Calculated properties

1. 4H-SiC, H–Mg defect pair (H_i–Mg_Si), 4H polytype, charge 0, spin 1/2, on the quasi-cubic site of Si, about C1 symmetry: PBEsol on HSE06 geometries total spin-up minus spin-down population of the C atoms 0.89 electrons, total spin-up minus spin-down population of the H atoms 0.01 electrons, total spin-up minus spin-down population of the Mg atoms 0.04 electrons, total spin-up minus spin-down population of the Si atoms 0.07 electrons